DFT results

r2SCAN on HSE06 geometries gives Hf_Al-Mg_Al in α-aluminum oxide in R-3c (charge -1, spin 1/2, about C3 symmetry, nucleus: Al with 6 O at 1.86 to 1.99 Å, 3.73 Å from the atom with the most spin) (remark: the isotropic part lacks core polarization) an isotropic component of the aluminum-27 hyperfine interaction of 4.05 MHz and a ²⁷Al dipolar hyperfine coupling b (A∥ = a_iso + 2b) of 1.17 MHz.
r2SCAN on HSE06 geometries predicts that Y_Al in aluminum nitride (AlN) (charge +1, spin 1/2, about Cs symmetry, nucleus: Al with 4 N at 1.85 to 1.91 Å, 1.91 Å from the atom with the most spin, mean of 2 alike) (remark: the isotropic part lacks core polarization) has an isotropic component of the aluminum-27 hyperfine interaction of -22.7 MHz and a ²⁷Al dipolar hyperfine coupling b (A∥ = a_iso + 2b) of 0.48 MHz.